Computed values

[MVS] rubidium iridium fluoride Rb₂IrF₆ [No. 225] (remark: doubtful: the average over energy may be far from the value at the Fermi level itself, and can even change the other way): density of states within about 0.4 eV of the Fermi level = 0.484 states/eV per atom, spin polarisation near the Fermi level = -91.22 %